Calculated properties

Within DFT (PBEsol), the 8-formula-unit BaTiO₃ perovskite supercell with 4 Nd substituted for Ba and 4 Al for Ti (single special quasirandom structure, zero stress, SG Cc, pseudocubic a ≤ b ≤ c, monodomain, 0 K, clamped) (remark: the same calculation in r2SCAN+rVV10 missed its lab check) is found to have a lowest principal static k-value of 52.1, an intermediate principal value of the static permittivity tensor of 58.7 and a maximum principal static relative permittivity of 76.1.
the gas-phase ion-pair formation e⁻ + Bi(NMe2) → Bi⁻ + NMe2⁺ (rearranged) + e⁻ was studied in CCSD(T)//ωB97X-D3(BJ) (remark: not checked against measurements; a ground state's spin is unsure), where its 0 K thermochemical limit for the reaction equals 6.17 eV.
Within PBEsol ΔSCF on r2SCAN geometries, Sn on Hf's site next to interstitial Cu in monoclinic HfO2 (P21/c) (charge +3, atom: O with 1 Cu at 1.83 Å, 2 Hf at 2.18 to 2.20 Å and 1 Sn at 2.29 Å, 1.8 Å from the defect) (remark: such values missed their lab check; less sure, as charge may have moved towards the hole) is found to have an O 1s core-level shift relative to the same site in the perfect crystal of 1.32 eV and an O 1s binding energy minus its site-averaged value in the defect-free lattice of 1.08 eV.
Within r2SCAN meta-GGA, Hf_Si near the o-Hf₀.₅Zr₀.₅O₂(100)/a-SiO₂ interface (a-SiO₂ side, 1.2 Å from interface 2, site with 4 O nearest neighbors) (remark: one site in one model; its rebonding leaves an atom further out short of a bond; involves a charge at which the stack's own anions bond to each other; the same calculation in HSE06 missed its lab check) is found to have an effective correlation energy U for defect charge q = +1 of -0.23 eV.
Within ωB97M-V//r2SCAN+rVV10, the ligand transfer F* + TiBr4 → Br* + TiFBr3, which hands Br to a top Zn atom (originally bonded to 4 F and 1 O) on fluorinated wurtzite ZnO(10-10) with 11.9 F/nm² (simulation cell with a 1.34 nm² cross-section parallel to the surface) (remark: not checked against measurements; the surface is metastable, as it has a lower form) is found to have a reaction energy ΔE = E(separated products) − E(separated reactants) of -0.92 eV, an energy of reaction from the isolated reactants to the adsorbed products, without desorption of -1.62 eV and an E_des of the gaseous product of 0.70 eV.
gaseous TiCpH3 (name: (cyclopentadienyl)trihydridotitanium) was studied in binary-encounter-Bethe (BEB) theory on G0W0 levels//ωB97X-D3(BJ) (remark: not checked against measurements), where its total electron ionization cross section at 10 eV equals 0.0525 Å², its total electron ionization cross section at 12 eV equals 1.19 Å², its total electron ionization cross section at 15 eV equals 3.25 Å², its total electron ionization cross section at 20 eV equals 6.99 Å², its total electron ionization cross section at 30 eV equals 12.2 Å² and its total electron ionization cross section at 50 eV equals 16.1 Å².
Within RPBE on r2SCAN geometries, one impact of a neutral 25 eV Ar atom on α-quartz SiO₂(0001) (9.7 geminal silanols per nm²) with 6.3 OH per nm² replaced by F (at normal incidence, lateral offsets 0.42 Å from F at the top and 1.70 Å from H 0.1 Å down from the top, surface at 0 K, at F_max on the projectile) (remark: not checked against measurements; one trajectory, not a mean) is found to have a potential energy change ΔE_pot from the resting slab and far-off projectile of 9.75 eV.
Within RPBE on rescaled r2SCAN geometries, interstitial S in Pt (Fm-3m) (most stable site, S taken from S2 gas) (remark: not checked against measurements; run without spin, though r2SCAN would give the crystal moments; the small cell strains the interstitial, raising its energy) is found to have a solution energy without ZPE correction of 1.95 eV and a heat of solution with the ZPE correction calculated in r2SCAN of 2.02 eV.
A substitutional zinc impurity at the boron site in c-boron nitride (charge 0, spin 1/2, about C3v symmetry, nucleus: Zn with 4 N at 1.80 to 1.86 Å, part of the defect, 1.86 Å from the atom with the most spin) was studied in HSE06 hybrid DFT, where its quadrupole coupling constant of ⁶⁷Zn equals 57.7 MHz, its electric field gradient asymmetry parameter equals 0.00, its integrated spin magnetization in the atom's Voronoi volume equals 0.092 electrons, its local s-channel spin population (PAW-sphere projection) equals -0.010 electrons, its local p-channel spin population (PAW-sphere projection) equals 0.050 electrons and its N_d↑ − N_d↓ in the atom's PAW sphere equals 0.074 electrons.
Within ωB97M-V/C-PCM//B3LYP-D4, the aqueous cleavage of the Zr-O bond of ZrF3-OZr(OH)3 (a cluster model of ZrO2) by HF2⁻ (3 further explicit waters, etchant at 1 mol/L, a path on which the metal first binds the new group) (remark: this method missed its lab check; includes the metal's uptake of water; the metal may hold too few waters; forms with a further bridge, which can be much lower, were left out) is found to have a free energy of the pre-reaction complex with respect to the isolated reactants at 25 °C of -132.3 kJ/mol and a free energy of the second transition state with respect to the isolated reactants, Zr–F bond making and Zr–O bond breaking, 25 °C of -161.3 kJ/mol.
Within r2SCAN meta-GGA, a free-standing 1.14 nm thick (110) film of Cu (Fm-3m) (slab of 9 atomic layers, ordered O adlayer (5.5 atoms/nm²) on the top surface) is found to have a relaxed interlayer spacing d_1,2 (layers numbered from the top) of 1.241 Å, a relaxed interlayer spacing d_2,3 (layers numbered from the top) of 1.268 Å and a relaxed interlayer spacing d_3,4 (layers numbered from the top) of 1.270 Å.
Within PBEsol on r2SCAN geometries, palladium diffusing by the vacancy mechanism in IrSi (iridium silicide) (Pnma) (substitutional on the Ir site, paired with an Ir vacancy, b < a < c setting, chemical potentials limited by the elemental phases or spontaneous vacancy formation, competing compounds neglected) (remark: the same calculation in r2SCAN missed its lab check; an upper bound; diffusion in real samples may be far faster) is found to have an activation energy for diffusion including vacancy formation in the iridium-rich limit of 4.85 eV and an activation energy for diffusion including vacancy formation in the silicon-rich limit of 3.40 eV.
Within harmonic transition-state theory on rev-vdW-DF2, the reaction Al(N(CH3)2)* → Al* + N(CH3)2* on Al/Cu-terminated η2-CuAl(001) (axes b < c < a) (remark: this method missed its lab check on barriers) is found to have a lg(k_fwd/s⁻¹) at 200 °C of 4.6, a lg(k_fwd/s⁻¹) at 300 °C of 6.2, a lg(k_fwd/s⁻¹) at 400 °C of 7.4 and a log10 of the site-normalized backward rate constant in s⁻¹ at unit coverages, 300 °C of 8.1.
Within G0W0@ωB97X-D3(BJ)//ωB97X-D3(BJ), gaseous CF3CH=CHF (name: (E)-1,3,3,3-tetrafluoropropene) is found to have a BE of occupied level 1 (levels counted from the highest, degeneracies grouped) of 11.3 eV, a BE of occupied level 2 (levels counted from the highest, degeneracies grouped) of 14.5 eV, a BE of occupied level 3 (levels counted from the highest, degeneracies grouped) of 14.8 eV, a BE of occupied level 4 (levels counted from the highest, degeneracies grouped) of 15.4 eV, a BE of occupied level 5 (levels counted from the highest, degeneracies grouped) of 15.9 eV and a BE of occupied level 6 (levels counted from the highest, degeneracies grouped) of 17.0 eV.
an O vacancy in the near-interface region of SiO₂ on strained Si₀.₇₅Ge₀.₂₅(110) (matched to Si) (3.4 Å inside amorphous SiO₂ from interface 2, site coordinated by 2 Si, Fermi level at the valence band maximum of Si₀.₇₅Ge₀.₂₅, relative to O₂ molecules) was studied in HSE06 hybrid DFT (remark: one site in one model; its rebonding leaves an atom further out short of a bond; not checked against measurements), where its ΔE_f, charge state +2 equals 5.98 eV.
the intermediate in the aqueous oxidation of the Si-Si bond of SiF-Si at a corner of a ten-atom cage cut from silicon and capped with H, as on a (111) face (a cluster model of silicon) by HO2⁻ (3 further explicit waters, etchant at 1 mol/L, multistep oxidation; at this point: with the bond whole) was studied in B3LYP-D4/C-PCM, where its distance between the central Si and the leaving Si equals 2.341 Å.
Ge-Sn bond oxidation in GeSn (modeled as a GeH₂(OH)-SnH₃ cluster) by peracetic acid (PAA) in aqueous solution (3 additional explicit water molecules, 1 M etchant, single-step oxidation) was studied in ωB97M-V/C-PCM//B3LYP-D4 (remark: this method missed its lab check), where its G_TS − G_reactants (separated reactants) for forming Ge-O and Sn-O, breaking Ge-Sn and O-O and transferring H, at 25 °C equals 124.9 kJ/mol.
antipolar orthorhombic (Pbca) Hf0.5Zr0.5O2 with N on 3.12% of the anion sites and compensating vacancies on 1.56% of the O sites (clamped to the polar phase's (111) plane at 0% biaxial strain, in its own lowest orientation, one quasi-random Hf16Zr16O61N2 cell) was studied in r2SCAN+rVV10, where its N effective coordination number equals 3.8 and its average bond length of N equals 2.125 Å.
Within r2SCAN+rVV10//rev-vdW-DF2, O-precovered Ru(0001) (9.8 O per nm²) with adsorbed CH₃CHI (1.02 nm² of surface per periodic cell) (remark: the same calculation in rev-vdW-DF2 missed its lab check on clean surfaces) is found to have a formation energy E_f with respect to gaseous CH₄, HI and H₂ of 0.61 eV and a change in adsorption energy relative to the clean surface (positive = weaker binding) of -1.32 eV.
Within DD-r2SCAN, a vacant zinc site (Va_Zn) in cubic SZn (μ_tot(q = -1) = 1 μB, μ_tot(q = -2) = 0 μB) (remark: one charge is never the lowest (negative U); such values missed their lab check) is found to have a spectral width of the emission at T = 0 K (e⁻ capture, initial q = -1) of 0.25 eV.
Within harmonic transition-state theory on optB88-vdW//rev-vdW-DF2, the reaction Si2H6* → 2 SiH3* on Co/Si-terminated CoSi(100) precovered with 4.3 PF3 per nm² (1.17 nm² cell) (remark: the same calculation in rev-vdW-DF2 missed its lab check on clean surfaces' barriers; the barrier may be too high, as the path starts above the reactants' lowest state; a lower path, on which other bonds change too, may exist) is found to have a lg(k_fwd/s⁻¹) at 200 °C of -10.6, a lg(k_fwd/s⁻¹) at 300 °C of -6.8, a lg(k_fwd/s⁻¹) at 400 °C of -4.2, a log10 of the site-normalized backward rate constant in s⁻¹ at unit coverages, 300 °C of -9.3 and a log10 of the reactive sticking coefficient at 300 °C, neglecting site blocking by the layer of -13.6.
Within LDA on r2SCAN+rVV10 geometries, a shorted capacitor of polar (Pca21) Hf0.5Zr0.5O2 (001) between TaC(001) electrodes (8 cation planes thick, ordered alloy, rock-salt TaC strained to fit the film, abrupt single-domain model, polarization counted from cubic fluorite) (remark: the same calculation in HSE06 missed its lab check; the electrode is strained by up to 5.3%) is found to have an electron Schottky barrier height with polarization pointing away from the interface of 2.50 eV, an electron injection barrier at the electrode to which the polarization points of 1.04 eV, a Schottky barrier for holes Φ_Bp (P away from the contact) of 1.51 eV and a hole barrier Φ_h at the interface with positive bound polarization charge of 2.96 eV.
Within optB86b-vdW on r2SCAN geometries, substitutional rhenium on the titanium site (Re_Ti) in TiN (titanium nitride) (Fm-3m) (chemical-potential range limited by precipitation of the pure elements or by vacancies forming spontaneously, without other compounds as competing phases) (remark: not checked against measurements) is found to have a solution energy of Re under Ti-rich conditions, relative to bulk Re of 3.68 eV and a solution energy of Re under N-rich conditions, relative to bulk Re of 1.17 eV.
aqueous [Ce(C5H7NO4)(H2O)5]⁺ (square antiprismatic, doublet, ligand bound by 1 amine N and 2 carboxyl O; ligand, in any protonation state: L-glutamate) was studied in ωB97M-V/SMD//B3LYP-D4 with no outer waters, where its Ce–O(carboxyl) Wiberg bond index equals 0.46, its Ce–N(amino) WBI equals 0.32, its smallest WBI between Ce and a coordinated water molecule equals 0.28 and its largest Ce–water Wiberg bond order equals 0.29.